Calculated properties

| Compound | Space group | System | Method | Remark | Result |
|---|---|---|---|---|---|
| Rh(CH2CHCH2)3 on Rh(211) with 2.2 preadsorbed CH2CHCH2 per nm² | - | periodic surface cell of 1.78 square nanometres | rev-vdW-DF2 | this method missed its lab check on clean surfaces | adsorption energy (negative if bound) -2.15 eV |
| w-aluminum nitride | - | Zr-vacancy pair (ZrAl–VAl), charge 0, spin 1, about Cs symmetry, nucleus: N with 4 Al at 1.88 to 1.90 Å, 2.91 Å from the atom with the most spin, mean of 2 alike | r²SCAN on HSE06 geometries | in a test radical the isotropic part was over 25% off the all-electron value | isotropic ¹⁴N hyperfine coupling a 2.24 MHz; axial ¹⁴N hyperfine coupling b (A∥ = a + 2b) 1.08 MHz |
| the reaction Hf(CH3)2Cp2* → Hf(CH3)2(Cp)* + (Cp)* on Si-terminated HfSi(210) (axes b < c < a) | - | - | RPBE//rev-vdW-DF2 | this method puts whole depositions too far uphill | reaction energy (each species adsorbed separately) -0.48 eV |
| a single Ru adatom on Si(100)-(2×1), with one H on each dimer atom | - | - | r²SCAN+rVV10 | functionals disagree on its spin | distance to the nearest Si atom (at the easiest hop's saddle) 2.26 Å; height above the clean surface's outermost atom (at the easiest hop's saddle) -1.66 Å; Bader charge (at the easiest hop's saddle) -0.65 e; magnitude of its Hirshfeld spin moment (at the easiest hop's saddle) 1.41 μB |
| atomic H adsorbed on Al/Co-terminated CoAl(110) precovered with 5.5 AlCl per nm² | - | 0.91 nm² cell | rev-vdW-DF2 | - | net Bader charge on the adsorbate -0.41 e; work function change on adsorption -0.06 eV; highest harmonic wavenumber of the adsorbate 1145 cm-1 |
| an extra Cl atom in amorphous Al60Ti40 | - | in one cell, at the highest saddle of the easiest endless path, with nearby atoms Ti 2.26, Al 2.29, Ti 2.33, Ti 2.34 Å away, without zero-point energy | r2SCAN | not checked against measurements; for H in metallic glasses such barriers are mostly above the measured ones; a learned potential made the glass | activation energy of permeation (per atom, from Cl2 gas) 1.27 eV |
| W (tungsten) | #229 | randomly placed Ga atoms on W sites, N_defects/N_sites = 12.0/100, static ions, directional average | PBEsol + Kubo-Greenwood | spin-orbit coupling, which is left out, would probably raise it | residual resistivity 119 μΩ cm; residual resistivity per defect concentration 9.9 μΩ cm per % of sites |
| reaction SiH4* → SiH3* + H* on Si-terminated IrSi(011) (axes b < a < c) precovered with 2.5 CH2CHCH2 per nm² | - | periodic surface cell of 1.57 square nanometres | optB88-vdW//rev-vdW-DF2 | the same calculation in rev-vdW-DF2 missed its lab check on clean surfaces' barriers; any barrier to entering the layer is left out | energy of the transition state relative to the gas-phase reactant -0.15 eV |
| cobalt interstitial in amorphous MgSiO3 | - | net charge +1, mean of the cells | r²SCAN+rVV10 on r²SCAN geometries | not checked against measurements; a learned potential made the glass | barrier to migrate 10 Å from its lowest site 1.81 eV |
| O3* → O2* + O* step on the (10-15) facet of Ru precovered with 1.2 DMPD per nm² | - | 1.69 nm² cell, dmpd: 2,4-dimethylpentadienyl | optB88-vdW//rev-vdW-DF2 | the same calculation in rev-vdW-DF2 missed its lab check on clean surfaces' barriers; an adsorbed state may be short-lived; it may split as it lands; no saddle was found on the path | energy of the proposed path's top above the adsorbed reactant 0.00 eV; energy of the proposed path's top above the separately adsorbed products 3.37 eV |
| unsaturated bond on a Ga atom bonded to three N atoms, close to the interface of SiO2 on the polar faces of Al0.25Ga0.75N | - | 0.6 Å into the Al0.25Ga0.75N from interface 1, the metal face, (0001), of Al0.25Ga0.75N against SiO2, total charge 0, reaction: among the atoms of Ga• + HF, a step that breaks F-H and forms Al-F and O-H | RPBE | one path at one site in one model; an end point may not be fully relaxed; not checked against measurements | energy of the initial state relative to the neutral dangling bond alone and HF in the gas -0.13 eV |
| otherwise adsorbate-free β2(2×4) InAs(001) | - | reaction H* + H* → H2(g) (recombinative desorption) at a threefold atom at the trench's edge and the dimer atom that it bears (In-H and As-H), 2.96 nm² simulation cell | transition-state theory on r²SCAN+rVV10 | this method missed its lab check on barriers | log10 of the rate constant of crossing the barrier in s⁻¹ (400 °C) 2.9; log10 of the rate constant of crossing the barrier in s⁻¹ (550 °C) 4.8; log10 of the rate constant of crossing the barrier in s⁻¹ (700 °C) 6.1 |
| Si3N4 on the polar faces of Al0.25Ga0.75N | - | Ga atom (bonded to 4 N at 1.92 to 1.95 Å; 2.2 Å from the defect's centre; 6.0 Å into the Al0.25Ga0.75N from the interface at the metal face (0001) of Al0.25Ga0.75N) at interstitial H (charge +1; 3.9 Å into the Al0.25Ga0.75N from the interface at the metal face (0001) of Al0.25Ga0.75N) in a stack | HSE06 ΔSCF | atoms' shifts narrowly missed their lab check; one small model of the interface | core-level Ga 2p binding-energy shift (relative to the same atom without the defect) 0.44 eV |
| transition state for conversion of B(CH3)3 and N2H4 into B(CH3)2(NHNH2) and CH4 by homogeneous vapor-phase protonolysis | - | singlet reaction channel | ωB97X-D3(BJ) | - | magnitude of the imaginary frequency 1470 cm-1; B-H distance (additional bond between the two reactants) 1.43 Å; B-H Mayer bond order (additional bond between the two reactants) 0.19; total Hirshfeld charge on the first reactant's atoms -0.11 e |
| amorphous In-Zn oxide (In:Zn = 2:1) | - | In atom (bonded to 4 O at 2.06 to 2.15 Å), defect-free, quenched sample 4 | LAK on r²SCAN geometries | such values missed their lab check, which had only other elements; a learned potential made the glass | quadrupole coupling C_Q of ¹¹⁵In 190 MHz |
| Ni2Si (dinickel silicide) | #62 | vacancy-assisted Pt migration, substitutional on the Ni site, paired with a Ni vacancy, b < a < c setting, chemical potentials limited by the elemental phases or spontaneous vacancy formation, competing compounds neglected | PBEsol on r²SCAN geometries | the same calculation in r2SCAN missed its lab check; diffusion in real samples may be far faster | activation energy of diffusion with equilibrium vacancies (Ni-rich) 2.45 eV; activation energy of diffusion with equilibrium vacancies (Si-rich) 1.51 eV |
| zinc blende gallium antimonide | - | Ga vacancy (VGa), total spin moment of 2 μB in the -1 charge state and 1 μB in the -2 charge state | HSE06 | the spin is unsure; such barriers missed their lab check, and real ones can be far lower | Marcus capture barrier (electron capture at charge -1) 0.59 eV; Marcus capture barrier (hole capture at charge -2) 0.21 eV |
| NbN (niobium nitride) | #225 | stretched along [111] with all other stress components relaxed to a constant 4 GPa hydrostatic pressure, stress and strain in excess of their hydrostatic values | r2SCAN | in r2SCAN the structure is unstable, or nearly so, even before it's strained | true tensile stress (at 1% tensile strain) 1.83 GPa; true tensile stress (at 2.5% tensile strain) 4.80 GPa; true tensile stress (at 5% tensile strain) 10.3 GPa; true tensile stress (at 7.5% tensile strain) 14.9 GPa; true tensile stress (at 10% tensile strain) 18.5 GPa; true tensile stress (at 12.5% tensile strain) 20.6 GPa |
| reaction [Al(H2O)6]³⁺ + C9H6NO⁻ ⇌ [Al(C9H6NO)(H2O)4]²⁺ + 2 H2O in aqueous solution | - | ligand, in any protonation state: 8-hydroxyquinolinate | ωB97M-V/SMD//B3LYP-D4 with no outer waters | this method missed its lab check; the method's mean absolute error on like measurements is 9.3 log units | log10 of the binding constant at 25 °C 24.4; standard Gibbs energy of reaction at 25 °C -139.1 kJ/mol |
| zinc blende gallium arsenide | - | Ga-S pair (GaAs–SAs), charge 0, spin 1/2, about C1 symmetry, nucleus: As with 4 Ga at 2.45 to 2.49 Å, 3.94 Å from the atom with the most spin | PBEsol on HSE06 geometries | sensitive to the k-mesh; the sign means little, as η is near 1 | quadrupole coupling eQVzz/h of ⁷⁵As -18.6 MHz |
| Al0.5Ga0.5N(0001) that is otherwise H-covered | - | reaction CH3* + H* → CH4(g) (recombinative desorption) at two neighbouring top atoms (Ga-CH3 and Ga-H), H on three of every four top atoms, 1.02 nm² cell | RPBE//r²SCAN+rVV10 | not checked against measurements; one random arrangement of the alloy | reaction energy (to the separated products) 1.40 eV; reaction energy (to the adsorbed products, before desorption) 1.66 eV; desorption energy of the gaseous product -0.26 eV |
| Mo substituting for Si at the coincidence interface of Si-terminated CoSi2(111) with Ru(0001) | - | one solute atom per 0.86 nm², matched at 7:13 surface cells, rotated by 5.2°, Ru strained by 2% and 2% | r2SCAN | not checked against measurements; an idealized interface, with no sites tried inside the Ru; the conductor would break within itself first | free-surface segregation energy from a substitutional site in bulk CoSi2 (negative if bound) (solute on the Ru fracture surface) 2.31 eV |
| gaseous GaMe3(SMe2) | - | name: (dimethyl sulfide)trimethylgallium | binary-encounter-Bethe (BEB) theory on G0W0 levels//ωB97X-D3(BJ) | this method missed its lab check | peak total electron-impact ionization cross section 23.7 Å² |
| Si dangling-bond center (•Si≡N3) with its Si replaced by As near the interface between SiO2 and the underlying Si3N4 | - | 6.8 Å into the a-Si3N4 from interface 1 | HSE06 | one site in one model; a metastable level; this method missed its lab check | transition level above valence band of amorphous Si3N4 (0/-1) 3.17 eV; transition level above valence band of amorphous Si3N4 (-1/-2) 3.12 eV |